formula & symmetry & system & functional & remark & result \\
\hline
VSe2 & P-3m1, no. 164 & atomically thin sheet, thickness of 4 layers & PBE+D3(BJ) & not the ground state & density of states within about 0.2 eV of the Fermi energy 0.650 states/eV per atom; electron spin polarization in an energy window around EF -2.83 %; largest local magnetic moment (spin contribution) 0.446 μB \\
Al2InN3 & P3m1, no. 156 & (11-20) surface, 6.5 Å slab & HSE06@PBE & - & calculated Eg 2.25 eV \\
Zn3Mg4O7 & C2/m, no. 12 & - & DFT-r2SCAN & - & a 9.482 angstrom; length of lattice vector b 4.227 angstrom; unit-cell parameter c 6.687 angstrom; calculated density 5.071 g/cm3; average nearest-neighbor distance 2.099 angstrom; lattice angle β of the conventional cell 97.94 deg \\
Zn2EuAs2 & P-3m1, no. 164 & - & DFT-r2SCAN & doubtful & density of states within about 0.4 eV of the Fermi energy 0.375 states/eV per atom; electron spin polarization in an energy window around EF 78.64 % \\